DFT results

Calculations on monoclinic RbWBr6 in C2/c, monoclinic with r2SCAN+U+rVV10 shifted to the HSE06 gap yield a refractive index for 589 nm light polarised at an angle of 9° to the a-axis of 2.14, a refractive index along the b axis at 589 nm of 2.16 and a refractive index at 589 nm nearly normal to the ab plane of 2.48.